{"compound": "Pt(111) without adsorbates", "system": "one impact of a neutral 6.8 eV Xe atom, 30° off-normal incidence, aimed along a line 1.53 Å from one top-layer Pt atom and 1.72 Å from another, substrate temperature 0 K, at the instant of maximum force on the projectile", "method": "PBEsol on r2SCAN geometries", "remark": "not checked against measurements; one trajectory, not a mean", "relative potential energy (reference: substrate at rest, projectile far from the surface) [eV]": 2.37}